| Compound | Symmetry | System | Theory | Remark | Result | measured |
|---|---|---|---|---|---|---|
| tetragonal lead titanium oxide | P4mm, #99 | - | PBE+U | doubtful: it includes the strain energy of another functional's geometry | energy difference ΔE with respect to the Pm-3m phase -21.33 meV per atom | - |
| strontium titanium oxide | P4mm, #99 | - | RPBE | doubtful: it includes the strain energy of another functional's geometry | energy difference ΔE with respect to the Pm-3m phase -3.10 meV per atom | - |
| cubic barium titanium oxide | - | started as Pmmm | GGA-PBE | - | energy difference ΔE with respect to the Pm-3m phase 0.00 meV per atom; Poisson's ratio (Voigt–Reuss–Hill average) 0.231; polycrystalline longitudinal sound velocity 7.188 km s⁻¹; polycrystalline shear wave velocity 4.250 km s⁻¹; Debye characteristic temperature from elastic data 594.8 K | BaTiO3 (P4mm): longitudinal speed of sound 5.5 km/s (sample density 5.6 g/cm3), transverse speed of sound 3160 m/s (298 K, poled ceramic, constant D); BaTiO3 (tetragonal, P4mm): Poisson's ratio 0.332 (polycrystal, 293 K) |
| CuHg3 | P63/mmc | - | DFT-LDA | doubtful: it includes the strain energy of another functional's geometry | energy difference ΔE with respect to the Pm-3m phase -55.00 meV per atom | - |
| cubic BaSnO3 | Pm-3m | started as P4mm | GGA-PBE | doubtful: it includes the strain energy of another functional's geometry | energy difference ΔE with respect to the Pm-3m phase -0.01 meV per atom | - |
| cesium mercury bromide (CsHgBr3) | P63mc, #186 | - | GGA-PBEsol | - | energy difference ΔE with respect to the Pm-3m phase -1.11 meV per atom | - |
| cubic lead hafnium oxide | Pm-3m, #221 | started as Pmmm | PW91 | doubtful: it includes the strain energy of another functional's geometry | energy difference ΔE with respect to the Pm-3m phase -0.02 meV per atom | - |
| tetragonal strontium zirconium oxide | I4/mcm, #140 | - | WC | doubtful: it includes the strain energy of another functional's geometry | energy difference ΔE with respect to the Pm-3m phase -40.96 meV per atom | - |